{"compound": "intermetallic CuAl4", "space_group": "#166", "method": "LDA", "calculated energy gap [eV]": 0.00}
{"compound": "Sn2PbSi", "space_group": "C2", "system": "on the lattice of Sn2GeSi", "method": "rev-vdW-DF2", "calculated energy gap [eV]": 0.00}